tetragonal Nb9 Zr1 (P4/mmm, #123) / PBEsol / near-Fermi-level density of states (DOS, window half-width ≈ 0.2 eV) 1.556 states/eV per atom
rhombohedral Ni2 Si3 V1 (R3m, #160) / PBEsol / near-Fermi-level density of states (DOS, window half-width ≈ 0.2 eV) 0.584 states/eV per atom
A15 V3Pd (Pm-3n, #223) / vdW-DF2 / near-Fermi-level density of states (DOS, window half-width ≈ 0.2 eV) 1.647 states/eV per atom
tetragonal Mn1 S2 (P42/mnm, #136) / r2SCAN / near-Fermi-level density of states (DOS, window half-width ≈ 0.2 eV) 0.369 states/eV per atom / max. atomic spin moment ms 2.503 μ_B; vs experimental value: Mn1 S2 (Pa-3): ordered moment 5 μB (for Mn, 4.2 K)
monoclinic Co1 Cu2 Ni2 Rh1 (Cm, #8) / HSE06 / near-Fermi-level density of states (DOS, window half-width ≈ 0.2 eV) 0.354 states/eV per atom / spin polarization ratio near the Fermi energy -22.57 % / max. atomic spin moment ms 2.200 μ_B
hexagonal Pt1 Rh5 (P-62m, #189), at the lattice parameters of Pd5Pt / HSE06 / near-Fermi-level density of states (DOS, window half-width ≈ 0.2 eV) 1.287 states/eV per atom
orthorhombic C2 Cr3 (Cmcm, #63), +2.4% strain applied along the [010] axis / HSE12 / near-Fermi-level density of states (DOS, window half-width ≈ 0.2 eV) 0.336 states/eV per atom / strain energy Es 7.180 meV per atom / uniaxial stress σ (positive in tension) 11.18 GPa
PtAg (R-3m), at 2.5 GPa / OFR2 / near-Fermi-level density of states (DOS, window half-width ≈ 0.2 eV) 0.677 states/eV per atom / average electron speed at the Fermi level 5.351 10⁵ m/s
trigonal C2 Cr3 N3 Ta2 (P3m1, #156) / rSCAN / near-Fermi-level density of states (DOS, window half-width ≈ 0.2 eV) 0.241 states/eV per atom
tetragonal Hf4 N4 Nb1 (I4/m, #87) / LDA / near-Fermi-level density of states (DOS, window half-width ≈ 0.2 eV) 0.339 states/eV per atom
orthorhombic Nb1 Pd2 (Immm, #71), under 6 GPa pressure / HSE06 / near-Fermi-level density of states (DOS, window half-width ≈ 0.2 eV) 0.472 states/eV per atom / average electron speed at the Fermi level 6.974 10⁵ m/s
hexagonal Pd1 Si1 Ti1 (P-62m, #189) / LDA (VWN) / near-Fermi-level density of states (DOS, window half-width ≈ 0.2 eV) 0.576 states/eV per atom
body-centered cubic Ag, +2.4% strain applied along the [001] axis / OFR2 / near-Fermi-level density of states (DOS, window half-width ≈ 0.2 eV) 0.276 states/eV per atom / average electron speed at the Fermi level 13.88 10⁵ m/s / uniaxial stress σ (positive in tension) -1.502 GPa
rhombohedral In1 Sc2 Se1 (R-3m, #166), +3% uniaxial deformation along [11-20], cell otherwise fixed / r2SCAN / near-Fermi-level density of states (DOS, window half-width ≈ 0.2 eV) 0.539 states/eV per atom / average electron speed at the Fermi level 3.980 10⁵ m/s / strain energy Es 6.895 meV per atom / uniaxial stress σ (positive in tension) 3.247 GPa
monoclinic ordered Hf0.5Zr0.5Ag4 (C2/m, #12), +3.6% uniaxial deformation along [100], cell otherwise fixed / EV93 / near-Fermi-level density of states (DOS, window half-width ≈ 0.2 eV) 0.468 states/eV per atom
monoclinic Cu1 Mg1 Rh6 (C2/m, #12) / PBEsol / near-Fermi-level density of states (DOS, window half-width ≈ 0.2 eV) 0.987 states/eV per atom
orthorhombic Ca2 Ir1 Sm1 (Cmcm, #63) / HSE06 / near-Fermi-level density of states (DOS, window half-width ≈ 0.2 eV) 0.490 states/eV per atom / spin polarization ratio near the Fermi energy 13.07 % / max. atomic spin moment ms 5.858 μ_B
Ge2SnTe4 (C2/m), -2.4% biaxial strain in the (001) plane, other dimensions held / r2SCAN / near-Fermi-level density of states (DOS, window half-width ≈ 0.2 eV) 0.352 states/eV per atom / direction-averaged in-plane stress σip (positive for tension) -2.382 GPa
EuGe2-type BaSi2 / LDA / near-Fermi-level density of states (DOS, window half-width ≈ 0.2 eV) 0.332 states/eV per atom / average electron speed at the Fermi level 5.694 10⁵ m/s
hexagonal Ca3 Ga3 Ge2 Pd1 (P-62m, #189) / vdW-DF-cx / near-Fermi-level density of states (DOS, window half-width ≈ 0.2 eV) 0.316 states/eV per atom
orthorhombic B3 In1 N3 P1 (Amm2, #38), under 6 GPa pressure / vdW-DF3-opt2 / near-Fermi-level density of states (DOS, window half-width ≈ 0.2 eV) 0.323 states/eV per atom
cubic Cr1 Mg6 (Fm-3m, #225) / LDA (remark: not the ground state) / near-Fermi-level density of states (DOS, window half-width ≈ 0.2 eV) 0.641 states/eV per atom / max. atomic spin moment ms 3.378 μ_B
Mg2NiCu (Fm-3m) / r2SCAN / near-Fermi-level density of states (DOS, window half-width ≈ 0.2 eV) 0.412 states/eV per atom / average electron speed at the Fermi level 7.965 10⁵ m/s / shear modulus (VRH average) 40.17 GPa / VRH-averaged elastic modulus E 104.4 GPa / C11 108.3 GPa / C12 75.82 GPa
orthorhombic Co2 Fe3 Ni2 (Imm2, #44) / r2SCAN (remark: doubtful: it relaxed to a cell whose proportions differ from the given one's by over 8%) / near-Fermi-level density of states (DOS, window half-width ≈ 0.2 eV) 0.591 states/eV per atom / spin polarization ratio near the Fermi energy -57.08 % / max. atomic spin moment ms 3.025 μ_B